Formula & Case & Theory & Remark & Change in work function after coating (Δφ) [eV] \\
\hline
bare Co(0001) surface & ordered monolayer of the phosphonic acid C4H11O3P (R-PO(OH)2 → RPO3H* + ½ H2, R = butyl), coverage 3.17 molecules nm⁻², 1 per surface cell & BEEF-vdW on rev-vdW-DF2 geometries & this kind of calculation missed its lab check; such changes were mostly too negative & -1.80 \\